First-principles data

ωB97X-D3(BJ) run on ligand redistribution Al(C2H5)Cl2(g) + Zn(C2H5)2(g) → Al(C2H5)2Cl(g) + Zn(C2H5)Cl(g) finished: Al-Cl distance (reacting bond in the first reactant) = 2.09 Å, Al-Cl Mayer bond order (reacting bond in the first reactant) = 1.20, Hirshfeld charge on the Al in the first reactant = 0.55 e, Zn-C distance (reacting bond in the second reactant) = 1.96 Å, Zn-C Mayer bond order (reacting bond in the second reactant) = 0.97, Hirshfeld charge on the Zn in the second reactant = 0.48 e
ωB97X-D3(BJ) run on intermediate in the gas-phase ligand metathesis Hf(CH3)Cl3 + Al(CH3)3 → Hf(CH3)2Cl2 + Al(CH3)2Cl, singlet state, old and new bonds both present finished: Al-Cl distance (bond that the reaction forms) = 2.26 Å, Al-Cl Mayer bond order (bond that the reaction forms) = 0.68
ωB97X-D3(BJ) run on homogeneous gas-phase protolytic reaction between Al(CH3)2Cl and HBr producing Al(CH3)2Br and HCl finished: Al-Cl distance (reacting bond in the first reactant) = 2.11 Å, Al-Cl Mayer bond order (reacting bond in the first reactant) = 1.14, Hirshfeld charge on the Al in the first reactant = 0.58 e, H-Br distance (reacting bond in the second reactant) = 1.42 Å, H-Br Mayer bond order (reacting bond in the second reactant) = 0.99